Computed values

* Pd3Al (I4/mmm): BLYP (remark: doubtful: it includes the strain energy of another functional's geometry) energy of formation -0.6 eV per atom
* Pt3IrGe4 (C2/m): r2SCAN meta-GGA energy of formation -0.3 eV per atom